Calculated properties

We ran r2SCAN+rVV10 on rev-vdW-DF2 geometries on an ordered monolayer of the alkyne C12H5F17 (Ge-H* + R-C≡CH → Ge-CH=CHR*, R = 1H,1H,2H,2H-perfluorodecyl) on Ge(111), with one H on each top Ge atom (2.41 molecules per nm², 1 per cell) (remark: not checked against measurements) and found that its SAM formation energy per molecule vs the unfunctionalized surface and gas-phase precursor (negative if exothermic) is -2.65 eV.

We ran r2SCAN+rVV10 on rev-vdW-DF2 geometries on an ordered monolayer of the carboxylic acid C19H38O2 (R-COOH → RCOO* + ½ H2, R = octadecyl) on bare Pd(111) (5.09 molecules per nm², 1 per cell) (remark: not checked against measurements; r2SCAN+rVV10's magnetism here may be an artefact) and found that its SAM formation energy per molecule vs the unfunctionalized surface and gas-phase precursor (negative if exothermic) is -1.78 eV and its Φ_bare is 5.34 eV.

We ran r2SCAN+rVV10 on rev-vdW-DF2 geometries on an ordered monolayer of the thiol C6H6S (R-SH → RS* + ½ H2, R = phenyl) on (111) face of bare aluminum (coverage 4.15 molecules nm⁻², 2 per surface cell) (remark: not checked against measurements; a thicker slab binds a little more weakly) and found that its SAM formation energy per molecule vs the unfunctionalized surface and gas-phase precursor (negative if exothermic) is -1.37 eV.

When an ordered monolayer of the phosphonic acid C8H19O3P (R-PO(OH)2 → RPO3* + H2, R = octyl) on bare Ir(111) (5.24 molecules per nm², 1 per cell) is calculated with optB88-vdW on rev-vdW-DF2 geometries (remark: not checked against measurements; a thicker slab probably binds a little more strongly), the SAM formation energy per molecule vs the unfunctionalized surface and gas-phase precursor (negative if exothermic) is -1.80 eV.

We ran optB88-vdW on rev-vdW-DF2 geometries on an ordered monolayer of the carboxylic acid C11H5F17O2 (R-COOH → RCOO* + ½ H2, R = 1H,1H,2H,2H-perfluorodecyl) on bare θ-TaN(0001), ending in Ta (3.84 molecules per nm², 2 per cell) (remark: not checked against measurements; the uncoated surface has a lower, rebuilt form; a carboxylate has bent over, and binds through its carbon too) and found that its SAM formation energy per molecule vs the unfunctionalized surface and gas-phase precursor (negative if exothermic) is -4.28 eV.

We ran optB88-vdW on rev-vdW-DF2 geometries on an ordered monolayer of C6H6O (R-OH → RO* + H*, R = phenyl, H* on a surface anion) on bare AlN(10-10) (3.24 molecules per nm², 1 per cell) (remark: not checked against measurements) and found that its SAM formation energy per molecule vs the unfunctionalized surface and gas-phase precursor (negative if exothermic) is -4.10 eV.

We ran rev-vdW-DF2 on an ordered monolayer of the amine C18H39N (R-NH2 → RNH2*, R = octadecyl) on clean rutile GeO2(110) (coverage 2.8 molecules nm⁻², 1 per surface cell) (remark: not checked against measurements; sensitive to the slab's thickness) and found that its SAM formation energy per molecule vs the unfunctionalized surface and gas-phase precursor (negative if exothermic) is -3.22 eV and its SAM formation energy per area vs the unfunctionalized surface and gas-phase precursor (favorable when negative) is -9.0 eV/nm².

We ran rev-vdW-DF2 on an ordered monolayer of the thiol C12H26S (R-SH → RS* + ½ H2, R = dodecyl) on pristine ZrN(100) (coverage 3.18 molecules nm⁻², 1 per surface cell) (remark: not checked against measurements) and found that its SAM formation energy per molecule vs the unfunctionalized surface and gas-phase precursor (negative if exothermic) is -2.80 eV, its SAM formation energy per area vs the unfunctionalized surface and gas-phase precursor (favorable when negative) is -8.9 eV/nm² and its Φ_bare is 2.73 eV.

We ran optB88-vdW on rev-vdW-DF2 geometries on an ordered monolayer of the carboxylic acid C12H22O2 (R-COOH → RCOO* + H*, R = undec-10-enyl, H* on a surface anion) on pristine GaN(10-10) (coverage 4.06 molecules nm⁻², 2 per surface cell) (remark: not checked against measurements) and found that its SAM formation energy per molecule vs the unfunctionalized surface and gas-phase precursor (negative if exothermic) is -4.33 eV.

We ran optB88-vdW on rev-vdW-DF2 geometries on an ordered monolayer of the carboxylic acid C7H5F9O2 (R-COOH → RCOO* + H*, R = 1H,1H,2H,2H-perfluorohexyl, H* on a surface anion) on HfO2(-111) (monoclinic, clean surface) (coverage 2.29 molecules nm⁻², 1 per surface cell) (remark: not checked against measurements) and found that its SAM formation energy per molecule vs the unfunctionalized surface and gas-phase precursor (negative if exothermic) is -3.29 eV.

When an ordered monolayer of the phosphonic acid C4H11O3P (R-PO(OH)2 → RPO3H* + ½ H2, R = butyl) on (10-10) face of bare ruthenium (coverage 4.36 molecules nm⁻², 1 per surface cell) is calculated with r2SCAN+rVV10 on rev-vdW-DF2 geometries (remark: not checked against measurements), the SAM formation energy per molecule vs the unfunctionalized surface and gas-phase precursor (negative if exothermic) is -2.85 eV and the Φ_bare is 4.84 eV.

When an ordered monolayer of the phosphonic acid C12H11O3P (R-PO(OH)2 → RPO3H* + H*, R = biphenyl-4-yl, H* on a surface anion) on bare wurtzite ZnO(10-10) (2.98 molecules per nm², 1 per cell) is calculated with BEEF-vdW on rev-vdW-DF2 geometries (remark: not checked against measurements), the SAM formation energy per molecule vs the unfunctionalized surface and gas-phase precursor (negative if exothermic) is -3.44 eV.